GGA-PBEsol predicts that ZnInGaO₄ (R3m) (ordered model, (3 Ga + 1 Zn)-coordinated O site) has a d_O–Ga (3 nearest Ga) of 1.91 Å, an O–Ga stretching force constant for the 3 nearest Ga neighbors of 6.9 eV/Å², a shortest O–Zn interatomic distance of 2.52 Å and a spring constant for stretching between oxygen and the closest zinc atom of -0.7 eV/Å².
GGA-PBEsol gives an O_N center in wurtzite GaN (charge +1) a d_O–Ga (3 nearest Ga) of 2.03 Å, an O–Ga stretching force constant for the 3 nearest Ga neighbors of 2.6 eV/Å², a distance between O and its 4th closest Ga neighbour of 2.04 Å and a bond-stretching force constant k between O and its 4th closest Ga atom of 2.2 eV/Å².
r²SCAN gives β-Ga₂O₃ (C2/m) (threefold (two octahedral Ga neighbors) O site) a shortest O–Ga interatomic distance of 1.84 Å, a spring constant for stretching between oxygen and the closest gallium atom of 13.4 eV/Å², an O–Ga distance (2nd to 3rd nearest Ga atoms) of 1.95 Å and an O–Ga stretching force constant for the 2nd to 3rd nearest Ga atoms of 6.1 eV/Å².